Simulation summary

At the r²SCAN on HSE06 geometries level, an yttrium-for-silicon substitution in beta-Si₃N₄ (No. 176) (charge +1, spin 1, about Cs symmetry, nucleus: N with 2 Si at 1.78 Å, with the most spin) shows an e²Qq/h (¹⁴N) of -2.94 MHz and a site spin magnetisation (Voronoi-cell integration) of 1.381 electrons.